strontium zirconium lead sulfide Sr$_{2}$ZrPbS$_{6}$ (space group P-3m1, #164), at 4.5 gigapascals / PBEsol / density of states within about 0.2 eV of the Fermi level: 0.201 states/eV per atom
sodium copper cadmium telluride NaCuCdTe$_{2}$ (space group P-4m2, #115) / PBEsol (remark: without LO-TO splitting) / highest zone-center phonon: 239 cm-1